Calculations on atomic H adsorbed on Ni-terminated δ-Ni2Si(100) (axes b < a < c) precovered with 1.9 Cl per nm² (1.05 nm² cell) with rev-vdW-DF2 yield a shortest interfacial H–Ni bond, adsorbate H to surface Ni of 1.61 Å.
With rev-vdW-DF2, we obtain for atomic H adsorbed on Al/Ni-terminated NiAl(110) precovered with 7.5 CH3 per nm² (0.94 nm² cell) (remark: the layer rearranges into a lower form than its reference) a shortest interfacial H–Ni bond, adsorbate H to surface Ni of 1.70 Å and a shortest interfacial H–Al bond, adsorbate H to surface Al of 2.00 Å.